Simulation summary

Calculations on a (110) slab of RuPu (Pm-3m) (4.7 Å film) with r2SCAN meta-GGA (remark: doubtful) yield a near-Fermi-level density of states (DOS, window half-width ≈ 0.2 eV) of 1.407 states/eV per atom, a spin polarization near E_F of 53.14 % and a largest local spin magnetic moment μ_spin of 4.693 μ_B.
With HISS, we obtain for a (010) slab of Zr3Fe2Si4 (C2/m) (5.8 Å film) a near-Fermi-level density of states (DOS, window half-width ≈ 0.2 eV) of 0.301 states/eV per atom, a spin polarization near E_F of -8.23 % and a largest local spin magnetic moment μ_spin of 2.949 μ_B.
Calculations on the (10-10) surface of YbZnSn (P63mc) (8.0 Å film) with SOGGA (remark: doubtful) yield a near-Fermi-level density of states (DOS, window half-width ≈ 0.2 eV) of 0.636 states/eV per atom.
Calculations on a (110) slab of Au3TiMg2 (P4/mmm) (4.5 Å film) with r2SCAN meta-GGA yield a near-Fermi-level density of states (DOS, window half-width ≈ 0.2 eV) of 0.621 states/eV per atom, a spin polarization near E_F of 6.30 % and a largest local spin magnetic moment μ_spin of 1.372 μ_B.